Relaxed structures from a DFT study of the gas-phase reaction RuO4 + HOSiH2OSiH2OH → RuO3(OSiH2OSiH2OH)(OH); second reactant: a molecular model of a pair of neighbouring silanols, surface modeled: silica

They can include metastable forms and fragments. Learned potentials proposed many of the starting structures.

A free molecule (6 H, 7 O, 1 Ru and 2 Si atoms, singlet), relaxed in ωB97X-D3(BJ):
16
pbc="F F F"
Ru 1.392 1.28 0.216
O 0.423 1.686 1.789
H -0.46 1.93 1.463
O 2.069 2.636 -0.358
O 1.646 0.003 -0.957
O 2.536 0.615 1.352
O -0.414 1.347 -0.465
Si -1.13 0.331 -1.549
H -0.28 0.157 -2.75
H -2.43 0.951 -1.886
O -1.412 -1.121 -0.856
Si -0.645 -2.082 0.222
H 0.323 -2.952 -0.475
H -1.682 -2.854 0.946
O 0.242 -1.177 1.278
H -0.178 -0.749 2.031

A free molecule (6 H, 7 O, 1 Ru and 2 Si atoms, triplet), relaxed in ωB97X-D3(BJ):
16
pbc="F F F"
Ru 1.762 0.803 0.301
O 0.988 1.35 1.92
H 0.22 1.886 1.657
O 1.63 -0.537 -0.886
O 2.886 1.865 -0.168
O 2.553 -0.446 1.29
O 0.093 1.445 -0.367
Si -0.839 0.763 -1.55
H 0.016 0.305 -2.671
H -1.788 1.813 -1.975
O -1.686 -0.491 -0.943
Si -1.406 -1.734 0.088
H -2.711 -2.099 0.687
H -0.784 -2.857 -0.64
O -0.328 -1.298 1.252
H -0.605 -0.769 2.006
